Calculated properties

ωB97M-V//ωB97X-D3(BJ) gives the gas-phase dissociation LaCl2(NHtBu)⁻ → LaCl(NHtBu) + Cl⁻ (remark: not checked against measurements) a dissociation energy at 0 K of 2.72 eV.

ωB97M-V//ωB97X-D3(BJ) predicts that the gas-phase dissociation NbCl5(NMe3)⁻ → NbCl4(NMe3) + Cl⁻ (remark: not checked against measurements) has a dissociation energy at 0 K of 2.13 eV.

ωB97M-V//ωB97X-D3(BJ) predicts that the gas-phase dissociation SbCl2(OiPr)⁺ → SbCl2 + OiPr⁺ (rearranged) (remark: not checked against measurements; the ion is at best metastable) has a dissociation energy at 0 K of -0.79 eV.

ωB97M-V//ωB97X-D3(BJ) gives the gas-phase dissociation MgH(NEt2)⁻ → Mg(NEt2)⁻ + H (remark: not checked against measurements; the ion is at best metastable) a dissociation energy at 0 K of 2.00 eV.

ωB97M-V//ωB97X-D3(BJ) gives the gas-phase dissociation P(OH)(OiPr)2⁻ (in loosely held pieces) → P(OH)(OiPr) + OiPr⁻ (remark: not checked against measurements) a dissociation energy at 0 K of 2.38 eV.

ωB97M-V//ωB97X-D3(BJ) predicts that bond cleavage in gaseous SbCl2(NiPr2)⁻ yielding SbCl(NiPr2)⁻ and a neutral Cl atom (remark: not checked against measurements) has a dissociation energy at 0 K of 3.31 eV.

ωB97M-V//ωB97X-D3(BJ) gives the gas-phase dissociation Hf(SiH3)(NMe2)3⁺ → Hf(NMe2)3 + SiH3⁺ (remark: not checked against measurements) a dissociation energy at 0 K of 3.64 eV.

ωB97M-V//ωB97X-D3(BJ) gives the gas-phase dissociation SiBr(NMe2)3⁺ → SiBr(NMe2)2 + NMe2⁺ (rearranged) (remark: not checked against measurements) a dissociation energy at 0 K of 2.33 eV.

ωB97M-V//ωB97X-D3(BJ) gives NbCl5(C2H4)⁻(g) → NbCl5⁻(g) + C2H4(g) (remark: not checked against measurements) a dissociation energy at 0 K of 0.27 eV.